{"compound": "Rh35Si65 as a non-crystalline solid", "system": "rapidly cooled from the liquid state", "method": "r²SCAN on PBEsol geometries", "remark": "a learned potential made the glass", "rough fraction of the site-projected N(EF) on Rh sites [%]": 71, "rough fraction of the site-projected N(EF) on Si sites [%]": 29}
{"compound": "orthorhombic iridium monosilicide", "space_group": "Pnma, orthorhombic", "system": "anti-site disordering, long-range atomic order 0.76, ordered limit 1, random limit 0", "method": "r²SCAN on PBEsol geometries", "remark": "the lattice partly rebuilt itself on relaxing; a cell changed shape, which a film might not allow", "approximate percentage of the projected density of states at EF on Si atoms [%]": 11, "approximate percentage of the projected density of states at EF on Ir atoms [%]": 89}
{"compound": "hexagonal niobium disilicide", "space_group": "P6_222, hexagonal", "system": "random distribution of niobium vacancies, defect-to-lattice-site ratio 12.2:100, corresponding to 37% of the niobium positions", "method": "r²SCAN on PBEsol geometries", "approximate percentage of the projected density of states at EF on Nb atoms [%]": 66, "approximate percentage of the projected density of states at EF on Si atoms [%]": 34}
{"compound": "Ir", "space_group": "Fm-3m", "system": "randomly placed interstitial C atoms, 2.9 per 100 lattice sites", "method": "r²SCAN on PBEsol geometries", "approximate percentage of the projected density of states at EF on Ir atoms [%]": 100, "approximate percentage of the projected density of states at EF on C atoms [%]": 0.0}
{"compound": "hexagonal ruthenium metal", "space_group": "P6_3/mmc, hexagonal", "system": "B atoms randomly occupying interstitial sites, c = 3.1/100 per lattice site", "method": "r²SCAN on PBEsol geometries", "approximate percentage of the projected density of states at EF on Ru atoms [%]": 100, "approximate percentage of the projected density of states at EF on B atoms [%]": 0.0}
{"compound": "cubic titanium mononitride", "space_group": "Fm-3m, cubic", "system": "H randomly substituted for N, defect-to-lattice-site ratio 5.8:100, corresponding to 12% of the nitrogen positions", "method": "r²SCAN on PBEsol geometries", "approximate percentage of the projected density of states at EF on Ti atoms [%]": 91, "approximate percentage of the projected density of states at EF on N atoms [%]": 9, "approximate percentage of the projected density of states at EF on H atoms [%]": 0.0}
{"compound": "Re2Al as a non-crystalline solid", "system": "rapidly cooled from the liquid state", "method": "r²SCAN on PBEsol geometries", "remark": "not fully relaxed; a learned potential made the glass", "rough fraction of the site-projected N(EF) on Re sites [%]": 97, "rough fraction of the site-projected N(EF) on Al sites [%]": 3}
{"compound": "MoSi2", "space_group": "I4/mmm", "system": "randomly placed interstitial O atoms, 12.2 per 100 lattice sites", "method": "r²SCAN on PBEsol geometries", "remark": "a cell changed shape, which a film might not allow; not fully relaxed", "approximate percentage of the projected density of states at EF on Mo atoms [%]": 83, "approximate percentage of the projected density of states at EF on Si atoms [%]": 13, "approximate percentage of the projected density of states at EF on O atoms [%]": 4}
{"compound": "cubic tungsten", "space_group": "Im-3m, cubic", "system": "C atoms randomly occupying interstitial sites, c = 12.0/100 per lattice site", "method": "r²SCAN on PBEsol geometries", "approximate percentage of the projected density of states at EF on W atoms [%]": 98, "approximate percentage of the projected density of states at EF on C atoms [%]": 2}
{"compound": "cubic copper", "space_group": "Fm-3m, cubic", "system": "Si randomly substituted for Cu, c = 12.0/100 per lattice site", "method": "r²SCAN on PBEsol geometries", "approximate percentage of the projected density of states at EF on Cu atoms [%]": 92, "approximate percentage of the projected density of states at EF on Si atoms [%]": 8}
{"compound": "cubic rhodium metal", "space_group": "Fm-3m, cubic", "system": "N atoms randomly occupying interstitial sites, c = 5.8/100 per lattice site", "method": "r²SCAN on PBEsol geometries", "approximate percentage of the projected density of states at EF on Rh atoms [%]": 100, "approximate percentage of the projected density of states at EF on N atoms [%]": 0.0}
{"compound": "cubic cobalt disilicide", "space_group": "Fm-3m, cubic", "system": "B randomly substituted for Si, defect-to-lattice-site ratio 12.1:100, corresponding to 18% of the silicon positions", "method": "r²SCAN on PBEsol geometries", "remark": "many defects may have changed form on relaxing", "approximate percentage of the projected density of states at EF on Co atoms [%]": 80, "approximate percentage of the projected density of states at EF on Si atoms [%]": 16, "approximate percentage of the projected density of states at EF on B atoms [%]": 4}
{"compound": "cubic ruthenium aluminide", "space_group": "Pm-3m, cubic", "system": "anti-site disordering, long-range atomic order 0.51, ordered limit 1, random limit 0", "method": "r²SCAN on PBEsol geometries", "remark": "run without spin, though such a defect may be magnetic", "approximate percentage of the projected density of states at EF on Ru atoms [%]": 98, "approximate percentage of the projected density of states at EF on Al atoms [%]": 2}
{"compound": "cubic Al1 Ir1", "space_group": "Pm-3m, cubic", "system": "anti-site disordering, long-range atomic order 0.00, ordered limit 1, random limit 0", "method": "r²SCAN on PBEsol geometries", "remark": "the lattice partly rebuilt itself on relaxing; a cell changed shape, which a film might not allow", "approximate percentage of the projected density of states at EF on Ir atoms [%]": 96, "approximate percentage of the projected density of states at EF on Al atoms [%]": 4}
{"compound": "cubic rhodium aluminide", "space_group": "Pm-3m, cubic", "system": "Cu randomly substituted for Al, defect-to-lattice-site ratio 6.1:100, corresponding to 12% of the aluminum positions", "method": "r²SCAN on PBEsol geometries", "approximate percentage of the projected density of states at EF on Rh atoms [%]": 89, "approximate percentage of the projected density of states at EF on Al atoms [%]": 2, "approximate percentage of the projected density of states at EF on Cu atoms [%]": 9}
{"compound": "TaC", "space_group": "Fm-3m", "system": "randomly placed O atoms on C sites, 2.9 per 100 lattice sites, or 6% of the C sites", "method": "r²SCAN on PBEsol geometries", "approximate percentage of the projected density of states at EF on Ta atoms [%]": 86, "approximate percentage of the projected density of states at EF on C atoms [%]": 13, "approximate percentage of the projected density of states at EF on O atoms [%]": 1}